Computed values

1. KYF4 (potassium yttrium tetrafluoride) in R-3m, no. 166, +1.5% shear strain between [0001] and [1-100]: LDA energy relative to the unstrained cell 0.289 meV/atom, shear stress 0.489 GPa
2. AlNbTiC in P-3m1, no. 164, +1.5% biaxial strain in the (0001) plane, other dimensions held: PET-MAD-S 1.6 (machine-learned potential) energy relative to the unstrained cell 7.324 meV/atom, mean in-plane stress, positive in tension 5.309 GPa
3. ZnSnO3 (zinc metastannate) in C2/m, no. 12, +2.25% shear strain between [100] and [010]: MACE-MPA-0 (machine-learned potential) energy relative to the unstrained cell 1.306 meV/atom, shear stress 1.457 GPa
4. Ge2As2Te5 in P-3m1, no. 164, +1% uniaxial strain along [11-20], other dimensions held: rev-vdW-DF2 energy relative to the unstrained cell 0.760 meV/atom, uniaxial stress, positive in tension 0.912 GPa
5. SrB6 (strontium hexaboride) in Pm-3m, no. 221, -1.6% uniaxial strain along [110]: PBEsol energy relative to the unstrained cell 1.886 meV/atom, uniaxial stress, positive in tension -3.560 GPa
6. MgZnO2 in R-3m, -1% biaxial strain in the (0001) plane: MACE-MPA-0 (machine-learned potential) energy relative to the unstrained cell 2.093 meV/atom, mean in-plane stress, positive in tension -3.454 GPa
7. CdZn5S6 in P3m1, +1.5% biaxial strain in the (0001) plane: MACE-MPA-0 (machine-learned potential) energy relative to the unstrained cell 3.709 meV/atom, mean in-plane stress, positive in tension 1.823 GPa
8. Hf4Sn2SiGeO16 in Pmmm, +0.5% uniaxial strain along [010]: PET-OMat-S (machine-learned potential) energy relative to the unstrained cell 0.259 meV/atom, uniaxial stress, positive in tension 1.464 GPa
9. Al2AgNi in R3m, no. 160, -1.5% biaxial strain in the (0001) plane: PBE (remark: doubtful) energy relative to the unstrained cell 4.494 meV/atom
10. AlGa3P3As in Cm, no. 8, +2% biaxial strain in the (001) plane: PET-OMat-S+D3(BJ) (machine-learned potential) energy relative to the unstrained cell 7.430 meV/atom, mean in-plane stress, positive in tension 2.794 GPa
11. Cs6OCl4 in R-3c, no. 167, +0.8% uniaxial strain along [11-20]: PBEsol energy relative to the unstrained cell 0.123 meV/atom, uniaxial stress, positive in tension 0.133 GPa
12. GaInPSb in Pmm2, no. 25, -2.4% biaxial strain in the (001) plane: PW91 energy relative to the unstrained cell 8.657 meV/atom, mean in-plane stress, positive in tension -2.085 GPa
13. SnZrS2Se2 in C2, no. 5, +3% uniaxial strain along [010], other dimensions held: PBEsol (remark: doubtful: it relaxed to a cell whose proportions differ from the given one's by over 8%) energy relative to the unstrained cell 1.994 meV/atom, uniaxial stress, positive in tension 0.786 GPa
14. Zn7MgO8 in C2/m, no. 12, +1% biaxial strain in the (001) plane: rigid-ion Morse (force field) energy relative to the unstrained cell 2.027 meV/atom, mean in-plane stress, positive in tension 3.470 GPa
15. Ruddlesden-Popper MnSr2O4, -1% uniaxial strain along [110]: PET-OMat-S (machine-learned potential) energy relative to the unstrained cell 0.772 meV/atom, uniaxial stress, positive in tension -1.883 GPa
16. Ti3CaBa2O9 in P4/mmm, no. 123, +0.5% biaxial strain in the (001) plane: PBE energy relative to the unstrained cell 0.590 meV/atom, mean in-plane stress, positive in tension 1.609 GPa